Q: What does r2SCAN give for ZrCo2Si2 (space group I4/mmm)?
A: The formation energy is -0.74 eV per atom.

Q: What does r2SCAN+rVV10 give for SrCN2(01-12) covered by SrF2(110)?
A: The work of separation is 1.10 J/m², the shortest distance across is 2.61 Å and the interface dipole is -1.31 eV.

Q: What does r2SCAN+rVV10 with HSE06 band edges give for the BeO(11-20)/Er2O2Se(0001) heterojunction (remark: 4f levels left out)?
A: The valence offset (film less substrate) is -3.19 eV and the conduction offset (film less substrate) is 3.43 eV.

Q: What does r2SCAN+rVV10 give for KLuS2(0001) covered by BiF3(101)?
A: The work of separation is 0.757 J/m², the shortest distance across is 2.55 Å and the interface dipole is 5.24 eV.

Q: What does r2SCAN+rVV10 give for RuGa2(001) covered by rhombohedral Al2O3(0001)?
A: The work of separation is 1.47 J/m², the shortest distance across is 2.49 Å and the interface dipole is -0.868 eV.

Task: estimate the r2SCAN+rVV10 result for CsH(100) covered by NaF(100).
Answer: work of separation 0.271 J/m², shortest distance across 2.55 Å and interface dipole 0.595 eV

Task: estimate the r2SCAN+rVV10 with HSE06 band edges result for Fd-3m ZnAl2S4(100) on P63mc CdS(11-20).
Answer: valence offset (film less substrate) -0.483 eV and conduction offset (film less substrate) 0.738 eV

Q: What does r2SCAN+rVV10 give for ZnCl2(010) covered by hexagonal BN(0001)?
A: The work of separation is 0.210 J/m², the shortest distance across is 3.25 Å and the interface dipole is -0.215 eV.

Task: estimate the r2SCAN+rVV10 result for BaZnO2(10-10) covered by LaPb3(111).
Answer: shortest distance across 2.09 Å and interface dipole 1.14 eV

Task: estimate the r2SCAN+rVV10 with HSE06 band edges result for a film of Al(111) on YPO4(110) (remark: this method failed a lab check: a barrier's change between two metals on one substrate).
Answer: electron barrier 2.32 eV and hole barrier 5.55 eV

Task: estimate the r2SCAN+rVV10 result for Ba3W2O9(11-20) covered by TiO2(100) (P42/mnm).
Answer: work of separation 0.688 J/m², shortest distance across 1.76 Å and interface dipole 2.35 eV

Task: estimate the r2SCAN+rVV10 with HSE06 band edges result for F-43m CdTe(110) on F-43m ZnSe(110).
Answer: valence offset (film less substrate) 0.489 eV and conduction offset (film less substrate) -0.561 eV
In experiments on the interface of ZnSe with CdTe, the valence band offset is 0.2 eV (in size, (100) face, ZnSe on CdTe(100), photoemission) and the conduction band offset is 0.96 eV (in size, (100) face, ZnSe on CdTe(100), photoemission).